Calculated properties

## diffusion of the O interstitial or interstitialcy along the (10-13) twin boundary in WC-type TaN
r2SCAN results
remark: not checked against measurements
ΔE_seg (reference: same defect in bulk TaN, negative = segregation favored): -3.28 eV